Crystal, Symmetry, Case, Functional, Remark, Empty surface state depth below E_C [eV], Mean in-plane tensile surface stress [N/m]
BaNd2O5Pt, No. 127, "(1 0 0) facet, terminated by Nd over 2 O", r2SCAN, 4f levels left out, 0.72, 0.4
Li2CoGeS4, Pc, "(010) surface, ending in LiCoS2 over S", r2SCAN, -, 0.14, 0.2
BeSiSb2, I-42d, "(110) surface, ending in Sb over BeSi", r2SCAN+rVV10, -, 0.50, 0.6
Ba3S5Si, No. 62, "(1 0 0) facet, terminated by Ba over S and 2 S", r2SCAN+rVV10, -, 0.52, 0.7
Nd2Co(SO4)2(TeO3)2, P-1, "(001) surface, ending in half a plane of Co over O", r2SCAN+U, 4f levels left out, 0.96, -0.2
BaInNdO4, No. 14, "(0 0 1) facet, terminated by O over In", r2SCAN, 4f levels left out, 0.38, 0.1
litidionite (CuKNaO10Si4), -, "(0 0 1) facet, terminated by 2 O over NaCu", r2SCAN, -, 0.75, -0.7
RuIrF6, R-3, "(0001) surface, ending in half a plane of Ir over 3 F", r2SCAN, -, 0.15, 0.1
Ni4O5Zn, No. 12, "(3 1 -2) facet, terminated by Ni4O5Zn over Ni4O5Zn", r2SCAN+U, -, 0.32, 3.7
GaOSbSr, No. 186, "(10-10) facet, terminated by half a plane of Ga2O2 over SrSb", r2SCAN, -, 0.41, -0.1
Cu2O5Sc2, No. 33, "(1 0 0) facet, terminated by O over Cu, Sc and O", r2SCAN, -, 0.71, 0.3
BFN2Sr2, No. 62, "(1 0 0) facet, terminated by Sr over F", r2SCAN, -, 1.31, -0.3
AlInSb2, No. 122, "(1 0 1) facet, terminated by half a plane of Sb over In", r2SCAN+rVV10, -, 0.22, 1.4
AsO4Sb, No. 11, "(0 1 1) facet, terminated by Sb over O and 2 O", r2SCAN+rVV10, -, 0.26, -0.3
BaMg2Sb2, No. 164, "(0001) facet, terminated by half a plane of Ba over Sb", r2SCAN+rVV10, "The ionisation energy lies outside the usual range, so it may be wrong", 0.38, -0.1
Fe2O9Sr3W, No. 12, "(1 1 0) facet, terminated by half a plane of Fe over O (out of SrO3), half a plane of Fe, SrO2 (out of SrO3), half a plane of Fe and SrO", r2SCAN+U, -, 0.40, -0.1
Sb3O4Cl, P2/c, "(110) surface, ending in Sb over O", r2SCAN, -, 0.12, -0.5
Al2BiSb, No. 122, "(0 0 1) facet, terminated by half a plane of Al over BiSb", r2SCAN+rVV10, -, 0.43, 0.4
Li8O6Pt, No. 148, "(2-1-13) facet, terminated by Li over Li, Li and O", r2SCAN, -, 1.75, 1.4
MgNiO2, P4/mmm, "(110) surface, ending in MgNiO2 over MgNiO2", r2SCAN+U, -, 0.35, 3.5
trirutile Cr2O6W, -, "(0 0 1) facet, terminated by CrO2 over WO2", r2SCAN+U, -, 0.42, -0.1
Bi2(SO4)(TeO3)2, C2/c, "(100) surface, ending in O over O and Bi", r2SCAN, -, 0.42, -0.2
CaFeO2Cl, C2/m, "(20-1) surface, ending in OCl over Fe", r2SCAN+U, -, 0.16, 2.0
Bi2OS2, No. 12, "(4 0 -1) facet, terminated by half a plane of Bi over S (out of OS), O (out of OS), half a plane of Bi and S", r2SCAN+rVV10, -, 0.18, -0.1
As4KN3O6, No. 191, "(10-10) facet, terminated by half a plane of O over 2 As", r2SCAN, -, 0.97, -0.2
BrRe3S4, No. 14, "(0 0 1) facet, terminated by S over ReS2", r2SCAN, -, 0.47, 0.1
InScSe3Zn, No. 63, "(0 4 1) facet, terminated by half a plane of ScSe4 over In", r2SCAN+rVV10, -, 0.25, 0.0
Co2(SeO3)F2, Pnma, "(010) surface, ending in F over Co", r2SCAN+U, -, 0.19, 1.4
příbramite (CuSbSe2), Pnma, "(100) surface, ending in 2 Se over Sb", r2SCAN+rVV10, -, 0.51, 1.2
B2Ca2GeO7, No. 113, "(2 0 1) facet, terminated by O over O, O and B", r2SCAN, -, 0.52, 0.9
As2BaCo2O8, No. 148, "(01-15) facet, terminated by O over O", r2SCAN+U, -, 0.23, 0.5
AgCrF4, No. 14, "(0 0 1) facet, terminated by F over F and AgCr", r2SCAN+U, -, 0.20, 0.6